{"formula": "amorphous In-Ga-Zn oxide (In:Ga:Zn = 2:2:1)", "case": "O atom (bonded to 1 In, 1 Ga and 1 Zn; 3.42 Å from the defect) at interstitial H (charge -1; as a hydroxyl; nearest metals Ga at 2.6 Å, In at 2.6 Å, Ga at 2.6 Å, In at 2.7 Å and Ga at 3.1 Å)", "xc": "HSE06 on r²SCAN geometries", "remark": "such values missed their lab check; a learned potential made the glass; it may ionize in a larger cell; metals trap two of the electrons, and in HSE06 such forms are almost never as stable as charge +1", "quadrupole coupling C_Q of ¹⁷O [MHz]": -3.91}
{"formula": "InGaZnO₄ in a low-density amorphous state at 5.24 g/cm³", "case": "O atom (bonded to 3 In and 1 Zn at 2.10 to 2.33 Å), defect-free, quenched sample 3", "xc": "LAK on r²SCAN geometries", "remark": "such values missed their lab check; a learned potential made the glass", "quadrupole coupling C_Q of ¹⁷O [MHz]": 3.86}